DFT results

According to HSE06, intrinsic part, bands filled at 300 K, epsilon-NTa (space group P-62m) (remark: two meshes differ by 9) has an unconventional spin Hall conductivity (HSE06, spin polarisation along the spin flow) of 12 ħ/e S/cm.